DFT results

SnPd2Te3Se3 [P3m1] by r²SCAN+D3(BJ) → density of states within about 0.2 eV of the Fermi level 0.463 states/eV per atom
cesium rhenium chloride CsReCl6 [R-3m, no. 166], at 3 GPa by DFT-PBEsol → density of states within about 0.2 eV of the Fermi level 0.504 states/eV per atom, spin polarisation near the Fermi level 93.72 %, largest spin moment on one atom 1.073 μB
chromium vanadium phosphide CrV3P4 [Pm, no. 6], +2% biaxial strain in the (001) plane, other dimensions held by DFT-PBEsol → density of states within about 0.2 eV of the Fermi level 0.562 states/eV per atom, energy relative to the unstrained cell 11.60 meV/atom, mean in-plane stress, positive in tension 7.057 GPa
lanthanum copper germanide LaCuGe [P6_3/mmc, no. 194], on the lattice of YbCuGe by PBEsol+SOC → density of states within about 0.2 eV of the Fermi level 0.573 states/eV per atom